Calculated properties

compound  space group  case  functional  remark  smallest-magnitude principal value of the ⁹¹Zr hyperfine tensor [MHz]  zirconium-91 principal hyperfine coupling (intermediate in magnitude) [MHz]  largest-magnitude principal value of the ⁹¹Zr hyperfine tensor [MHz]
monoclinic O2Zr  P2_1/c, monoclinic  pair made of a carbon atom occupying an oxygen lattice site and an yttrium atom occupying a zirconium lattice site, charge +2, spin 1/2, on the O site with 3 Zr at a mean 2.09 Å, about C1 symmetry, nucleus: Zr with 6 O at 2.04 to 2.32 Å and 1 C at 2.54 Å, 2.54 Å from the atom with the most spin  DFT-HSE06  the isotropic part is numerically unsure by about 3 MHz; the isotropic part lacks core polarization  -34.7  -35.1  -56.8
HfO4Zr  Pc, monoclinic  pair made of a lanthanum atom occupying a hafnium lattice site and a tantalum atom occupying a hafnium lattice site, polar orthorhombic phase, Hf and Zr in alternate (001) planes, charge +1, spin 1/2, about C1 symmetry, nucleus: Zr with 7 O at 2.03 to 2.29 Å, 4.03 Å from the atom with the most spin  DFT-HSE06  a lower, rearranged state exists; the isotropic part is numerically unsure by about 3 MHz; the isotropic part lacks core polarization  -8.54  -8.73  -24.8